First-principles data

* gaseous BCl3(NMe3), name: trichloro(trimethylamine)boron: binary-encounter-Bethe (BEB) theory on G0W0 levels//ωB97X-D3(BJ) (remark: not checked against measurements) σ_ion (total, electron impact, 100 eV) 22.6 Å², σ_ion (total, electron impact, 200 eV) 17.6 Å², σ_ion (total, electron impact, 500 eV) 10.2 Å², σ_ion (total, electron impact, 1000 eV) 6.12 Å²